Crystal; Symmetry; Case; Functional; Remark; Result
NbAlSr2O6; #225; Ge(Al) defect, site fraction 1/4; HLE17; doubtful; net spin moment of the cell 1.028 μB
Zr3TiSeTe7; P3m1; neutral Ti-on-Te antisite (site 2 of 7), 36-atom cell, from the pure elements; rVV10; -; formation energy 3.56 eV
Pt3Se4Te2; -; sheet; MS2; doubtful; ionization energy 5.11 eV
BiIn4Sb3; #107; -; MACE-MPA-0 (machine-learned potential); -; energy of mixing from InBi and InSb in the P4/nmm structure 0.076 meV/atom